Simulation summary

With hybrid DFT (HSE06), we obtain for Ir on Si's site in alpha-quartz SiO2 in P3221 (charge 0, spin 3/2, about C1 symmetry, nucleus: O with 1 Si at 1.62 Å and 1 Ir at 1.86 Å, 1.86 Å from the atom with the most spin, mean of 2 alike) an isotropic hyperfine interaction with the oxygen-17 nucleus of -7.21 MHz, an anisotropic ¹⁷O hyperfine coupling constant b (A∥ = a + 2b) of -7.45 MHz, an oxygen-17 quadrupole coupling constant (QCC) of -4.77 MHz, an EFG asymmetry parameter η of 0.61, a spin density integrated over the atom's Voronoi cell of 0.235 electrons and a l = 0 projected spin population in the atom's PAW sphere of 0.004 electrons. With hybrid DFT (HSE06), we obtain for F on O's site next to F on O's site in monoclinic HfO2 in P21/c (charge -1, spin 1/2, on the O site with 3 Hf at a mean 2.08 Å and the O site with 3 Hf at a mean 2.08 Å, about C1 symmetry, nucleus: O with 4 Hf at 2.13 to 2.19 Å, 2.18 Å from the atom with the most spin) an isotropic hyperfine interaction with the oxygen-17 nucleus of -6.11 MHz, an anisotropic ¹⁷O hyperfine coupling constant b (A∥ = a + 2b) of -6.09 MHz, a spin density integrated over the atom's Voronoi cell of 0.087 electrons, a l = 0 projected spin population in the atom's PAW sphere of 0.001 electrons and a l = 1 component of the spin population in the atom's PAW sphere of 0.020 electrons.